Q: What does r²SCAN give for Sr3Y(BO3)3 (R-3, No. 148)?
A: The isochoric specific heat capacity (298 K) is 0.518 J/g·K.

Task: estimate the r²SCAN result for alpha-PrB3O6.
Answer: isochoric specific heat capacity (298 K) 0.525 J/g·K

Q: What does r2SCAN+rVV10 give for Te2SO7 (Pmn2_1, No. 31)?
A: The isochoric specific heat capacity (298 K) is 0.437 J/g·K.

Q: What does r2SCAN+rVV10 give for BaHI (P4/nmm)?
A: The isochoric specific heat capacity (298 K) is 0.221 J/g·K.

Task: estimate the r²SCAN result for BiPdSbO6 (P312, No. 149).
Answer: isochoric specific heat capacity (298 K) 0.319 J/g·K

Task: estimate the r²SCAN result for Ag2InAlO4 (P-3m1, No. 164).
Answer: isochoric specific heat capacity (298 K) 0.374 J/g·K

Q: What does r²SCAN give for Sc6SeO12 (R-3)?
A: The isochoric specific heat capacity (298 K) is 0.644 J/g·K.

Q: What does r²SCAN give for Ag2BeGeS4 (I-4, No. 82)?
A: The isochoric specific heat capacity (298 K) is 0.410 J/g·K.

Task: estimate the r2SCAN+U result for FeNbO4 (C2/m, No. 12).
Answer: isochoric specific heat capacity (298 K) 0.531 J/g·K

Q: What does r²SCAN give for edgarbaileyite (Hg6Si2O7)?
A: The isochoric specific heat capacity (298 K) is 0.214 J/g·K.

Task: estimate the r²SCAN result for K2Se2O7 (C2/c, No. 15).
Answer: isochoric specific heat capacity (298 K) 0.602 J/g·K

Task: estimate the r²SCAN result for CaGeSeO6 (P-31c).
Answer: isochoric specific heat capacity (298 K) 0.544 J/g·K